First-principles data

N-modified Cu(110) (8.4 N nm⁻² added to the bare surface), recoil ejection of N from the surface, outermost N atom with 4 N-Cu bonds to the surface, 6.308 eV recoil along the outward surface normal, 0.72 nm² cell, 0 K, single trajectory by r2SCAN molecular dynamics → kinetic energy of the nitrogen atom's motion normal to the surface at 81.39 fs into the trajectory 0.57 eV